Within transition-state theory on optB88-vdW//r2SCAN+rVV10, the reaction O-H* + HfCp(OMe)3 → O-Hf(C5H5)(OMe)2* + MeOH (HfCp(OMe)3 = (cyclopentadienyl)trimethoxohafnium) at a full inhibitor layer of aniline (bound by aniline + OH* → C6H6N* + H2O; 4.2 per nm²) on a-HfO2 with a surface OH coverage of 6.7 per nm² (10 Pa gas pressure, 1.19 nm² cell) (remark: not checked against measurements; a surface atom is drawn up, over an unknown barrier; an unconfirmed saddle; one patch of a glass that a learned potential made; with estimated vibrations) is found to have a log10 of the rate constant of the reaction from the adsorbed state in s⁻¹ (250 °C) of -11.8.
Within transition-state theory on rev-vdW-DF2//r2SCAN+rVV10, the reaction [C4H9S]* + Ru(C6H6)(chd) → [C4H9S]Ru(C6H6)* + chd (Ru(C6H6)(chd) = (benzene)(1,3-cyclohexadiene)ruthenium) at a full inhibitor layer of butanethiol (bound by BuSH → C4H9S* + ½ H2; 6.1 per nm²) on bare (111) face of copper (10 Pa gas pressure, 1.48 nm² cell) (remark: not checked against measurements; from a constrained structure, not a true saddle; with estimated vibrations) is found to have a log10 of the rate constant of the reaction from the adsorbed state in s⁻¹ (250 °C) of -63.8.